Calculated properties

formula  symmetry  case  theory  strain energy [meV per atom]  ⟨σ∥⟩ (tension positive) [GPa]
ZrCd2  I4/mmm  +3% biaxial strain in the (001) plane, other dimensions held  PET-OMAD-S (machine-learned potential)  19.07  4.607
stannite-type Ag2ZnSnS4  -  -1.5% biaxial strain in the (110) plane  PET-MAD-S 1.6 (machine-learned potential)  3.075  -1.438